{"formula": "trigonal RuIrNiAl3", "sg": "P3m1", "xc": "DFT-HSE06", "remark": "doubtful: it includes the strain energy of another functional's geometry", "ΔH_f [eV/atom]": -0.95}
{"formula": "rhombohedral SnSi7C8", "sg": "R3m", "xc": "PET-OMat-S+D3(BJ) (machine-learned potential)", "elastic stiffness c44 [GPa]": 141.2, "Voigt-Reuss-Hill Poisson ratio ν_VRH": 0.177, "Vickers hardness (empirical model) [GPa]": 24.99, "v_L (polycrystal) [km/s]": 10.39, "polycrystalline transverse sound velocity [km/s]": 6.507, "Debye temperature (elastic) [K]": 961.6}
{"formula": "hexagonal SrHgSi", "sg": "P63/mmc", "xc": "HSE12s", "bulk modulus [GPa]": 50}
{"formula": "tetragonal Mg2Hg2SeTe3", "sg": "P-4m2", "xc": "DFT-r2SCAN", "cell volume per atom [Å³/atom]": 33.1}
{"formula": "orthorhombic K2Na2MgZn3P4", "sg": "Fmm2", "xc": "DFT-r2SCAN", "ρ [g cm⁻³]": 2.997, "⟨d_NN⟩ [angstrom]": 2.698, "cell length a [angstrom]": 8.291, "unit-cell edge length b [angstrom]": 8.328, "c-axis length [angstrom]": 15.04, "mean separation ⟨d⟩ between magnesium and its 4 closest neighbors [angstrom]": 2.556}
{"formula": "rhombohedral In3GaS4", "sg": "R3m", "xc": "MACE-MPA-0+D3(BJ) (machine-learned potential)", "G_Hill [GPa]": 15.95, "E_Hill [GPa]": 38.55, "elastic stiffness c11 [GPa]": 76.05, "elastic stiffness c12 [GPa]": 25.18, "elastic stiffness c13 [GPa]": -3.82, "elastic stiffness c33 [GPa]": 36.12}
{"formula": "rhombohedral Al3PO7", "sg": "R3m", "xc": "DFT-r2SCAN", "direction-averaged optical dielectric constant": 2.776, "mean long-wavelength refractive index": 1.666, "birefringence Δn (n_e − n_o)": -0.009}
{"formula": "Hf4SnC2Se", "sg": "P-6m2", "xc": "MACE-MPA-0 (machine-learned potential)", "remark": "without LO-TO splitting", "maximum zone-center phonon frequency (no LO-TO splitting) [cm-1]": 454}
{"formula": "Lu2Mg", "sg": "P63/mmc", "xc": "DFT-r2SCAN", "ρλ figure of merit for c-axis transport [10⁻¹⁶ Ω m²]": 32.04}
{"formula": "LiSmS2", "sg": "R-3m", "case": "+3.38% shear strain between [0001] and [11-20]", "xc": "DFT-PBEsol", "calculated band gap [eV]": 0.00}
{"formula": "tetragonal Zr4Ag3In", "sg": "P4/mmm", "xc": "DFT-PBEsol", "electrical resistivity at 300 K [uOhm cm]": 25.4}
{"formula": "tetragonal CdPt5P", "sg": "P4/mmm", "xc": "DFT-HSE06", "DOS within ~0.2 eV of E_F [states/eV per atom]": 0.305}
{"formula": "Ba2SCl2", "sg": "P-3m1", "xc": "DFT (LDA)", "elastic stiffness c33 [GPa]": 47.59, "elastic stiffness c44 [GPa]": 24.79, "Voigt-Reuss-Hill Poisson ratio ν_VRH": 0.325}
{"formula": "tetragonal Ti6Nb4CoPd", "sg": "I4/mmm", "xc": "DFT-r2SCAN", "DOS within ~0.4 eV of E_F [states/eV per atom]": 1.252}
{"formula": "tetragonal AgGa2Ge", "sg": "P4/mmm", "case": "at the lattice parameters of MgGa2Ge", "xc": "DFT-HSE06", "calculated band gap [eV]": 0.00}
{"formula": "rhombohedral Ca2AuAs", "sg": "R3m", "case": "at the lattice parameters of Ba2AuAs", "xc": "DFT-PBEsol", "remark": "without LO-TO splitting", "maximum zone-center phonon frequency (no LO-TO splitting) [cm-1]": 185}